Computed values

According to r2SCAN ΔSCF on r2SCAN+rVV10 geometries, a surface Hf atom (bonded to 6 O, and to N of the adsorbate; 0.9 Å below the adsorbate-free surface's top heavy atom) beside the adsorbed product of the step O-H* + O-Hf(NEtMe)3* → (O)2Hf(NEtMe)2* + HNEtMe (earlier: Hf(NEtMe)4 binds at O-H and loses NEtMe as HNEtMe) on hydroxylated monoclinic HfO2(001), with 7.6 bridging OH per nm² (coverage 0.95 per nm²) (remark: its lab check passed, but had no case like this; the product may have lower forms; less sure for a transition metal in a compound) has a XPS chemical shift of Hf 4f7/2 from the substrate component of -0.06 eV, a Hf 4f7/2 core-level shift excluding final-state screening, relative to the same line of the substrate of -0.13 eV and a core-hole screening contribution to the Hf 4f7/2 BE shift relative to the substrate signal of 0.07 eV.
At the r2SCAN ΔSCF on r2SCAN+rVV10 geometries level, a Hf atom (in C3H12HfN3; bonded to 3 N, and to 2 N of the surface) of the adsorbed product of the step N-Hf(NH2)(NEtMe)2* + NH3 → N-Hf(NH2)2(NEtMe)* + HNEtMe (earlier: Hf(NEtMe)4 binds at N-H and loses NEtMe as HNEtMe, then NH3 replaces the grafted group's NEtMe with NH2, releasing HNEtMe) on β-Si3N4(0001) with 6.0 NH2 and 6.0 NH per nm² (coverage 0.67 per nm²) (remark: not checked against measurements; the product may have lower forms; less sure for a transition metal in a compound) shows a Hf 4f7/2 binding energy shift relative to Hf bonded to 4 N in gas-phase Hf(NEtMe)4 of -0.75 eV, an initial-state part of the Hf 4f7/2 shift (relative to Hf bonded to 4 N in gaseous Hf(NEtMe)4) of -0.15 eV and a final-state (screening) part of the Hf 4f7/2 shift (relative to Hf bonded to 4 N in gaseous Hf(NEtMe)4) of -0.60 eV.